Simulation summary

At the DFT (PBE) level, hexagonal O2Si [P6_222, #180] shows a total energy with respect to the C2/c structure of 2.30 meV per atom.